Simulation summary

- Rh4NiCu5 in P3m1, -0.5% biaxial strain in the (0001) plane: GGA-PBEsol lattice strain perpendicular to the (0001) planes 0.369 %
- Sc2SeTe2 in R-3m, No. 166, under biaxial strain of +1.6% in the (0001) plane: r2SCAN+rVV10 lattice strain perpendicular to the (0001) planes -0.879 %
- Ta2Nb2VC5 in R3m, No. 160, under biaxial strain of +1.5% in the (0001) plane: r²SCAN lattice strain perpendicular to the (0001) planes -1.084 %
- Cd3Zn5S6Te2 in P3m1, No. 156, under biaxial strain of +1.6% in the (0001) plane: HSE lattice strain perpendicular to the (0001) planes -1.075 %
- GeSi12C in R3m, No. 160, under biaxial strain of +0.5% in the (0001) plane: r²SCAN lattice strain perpendicular to the (0001) planes -0.198 %
- YAuO2 in P6_3/mmc, No. 194, under biaxial strain of +1% in the (0001) plane: GGA-PBEsol lattice strain perpendicular to the (0001) planes -0.682 %
- ZnSnCl6 in R-3, +1.5% biaxial strain in the (0001) plane: HSE lattice strain perpendicular to the (0001) planes -0.852 %
- Co6NiTa2V2 in P3m1, -3% biaxial strain in the (0001) plane: r²SCAN lattice strain perpendicular to the (0001) planes 2.473 %
- Fe2Co2Pd3 in R3m, No. 160, under biaxial strain of +1.6% in the (0001) plane: GGA-PBEsol lattice strain perpendicular to the (0001) planes -1.479 %
- RbIn2TiCl6 in R3, +0.75% biaxial strain in the (0001) plane: GGA-PBEsol lattice strain perpendicular to the (0001) planes -1.653 %
- W2Re2S5Te3 in P3m1, No. 156, under biaxial strain of -1% in the (0001) plane: r2SCAN+D3(BJ) lattice strain perpendicular to the (0001) planes 0.555 %
- K2NaYCl6 in R-3, No. 148, under biaxial strain of -1.5% in the (0001) plane: HSE lattice strain perpendicular to the (0001) planes 1.677 %